Computed values

reaction Mo(EtCp)2* + O* → Mo(EtCp)* + cyclo[C(CH2CH3)(O)CHCHCHCH]* on Mo(110)
functional: rev-vdW-DF2
remark: this method missed its lab check; the saddle is only one stage's, and another may be higher; a lower path, on which other bonds change too, may exist; DFT didn't follow the whole path
E_a relative to separately adsorbed reactants: 2.93 eV

reaction RuCp2* + H* → Ru(Cp)* + CpH* on Ru(0001) precovered with 10.1 H per nm², surface cell area 1.59 nm²
functional: rev-vdW-DF2
remark: this method missed its lab check on clean surfaces' barriers; the search may have missed a lower arrangement of the layer; the path may rise further; only an estimate, as no saddle converged
E_a relative to separately adsorbed reactants: 1.80 eV